Simulation summary

With r²SCAN, we obtain for the recoil ejection of Hf from the surface of rearranged form of bare monoclinic HfO2(001), then modified (O replaced by 2 Cl: 2.8 per nm²) (kick along the outward normal to the Hf atom, which has 4 Hf-O and 2 Hf-Cl bonds to the surface and lies 3.39 Å below the highest atom, 1.06 nm² cell at 0 K) a mean length of its Hf–O bonds with the surface prior to the kick of 2.04 Å, a mean length of its Hf–Cl bonds with the surface prior to the kick of 2.59 Å, a Bader charge on the kicked Hf atom before the kick of 2.56 e, an average Bader charge on the bonded Cl neighbours prior to recoil of -0.68 e and an average Bader charge on the bonded O neighbours prior to recoil of -1.27 e.